Simulation summary

C7H4BrNS [P2_1] (at 3 GPa) was studied in evGW0@r2SCAN, where its calculated energy gap equals 4.24 eV. Within optPBE-vdW, Sc2PSe [Pmmn] (+0.75% (001) biaxial strain) is found to have a volume of 20.1 Å^3/atom. RhCo2Ni2Al5 [P4/mmm] was studied in r²SCAN, where its calculated energy gap equals 0.00 eV. KCaPO4 [P2_1/c] was studied in SG4, where its volume equals 17.1 Å^3/atom.